First-principles data

Calculations on a neutral Pd-on-Ni antisite (Pd_{Ni}) in PdNi2 (No. 164) (27-site supercell, μ_Ni at the Ni-rich limit) with SevenNet-0 (machine-learned potential) yield an energy of formation of -0.2 eV.

With MACE-MPA-0 (machine-learned potential), we obtain for a neutral missing Ti atom (V_{Ti}) (next to 4 Ni, 2 Pt, 5 Si and 4 Ti) in Ti2PtNiSi2 (No. 26) (relative to the pure elements, supercell of 24 atoms) an energy of formation of 2.9 eV.

Calculations on a neutral missing Al atom (V_{Al}) in ordered In0.5Ga0.25Al0.25N (No. 82) (relative to the pure elements, supercell of 32 atoms) with DFT (PBEsol) yield an energy of formation of 9.5 eV.

Calculations on a neutral Ga-on-Al antisite (Ga_{Al}) in ordered Ga0.5Al0.5N (No. 160) (relative to the pure elements, supercell of 28 atoms) with AM05 (remark: doubtful: it includes the strain energy of another functional's geometry) yield an energy of formation of 1.6 eV.

With DFT (PBEsol), we obtain for a neutral missing Pa atom (V_{Pa}) in YPaO4 (No. 141) (relative to the pure elements, supercell of 24 atoms) an energy of formation of 20.8 eV.

With PET-OMat-S (machine-learned potential), we obtain for a neutral missing Cd atom (V_{Cd}) in Li2AuCd (No. 225) (relative to the pure elements, supercell of 32 atoms) an energy of formation of 0.5 eV.

Calculations on neutral interstitial Se (Se_{i}) in antifluorite K2Se (24-site supercell, μ_Se at the Se-rich limit) with PET-MAD-S 1.6+D3(BJ) (machine-learned potential) yield an energy of formation of 0.4 eV.

Calculations on a neutral missing vanadium atom (Va_{V}) in Ti2VPt (No. 225) (relative to the pure elements, supercell of 32 atoms) with r2SCAN meta-GGA (remark: doubtful) yield an energy of formation of 0.5 eV.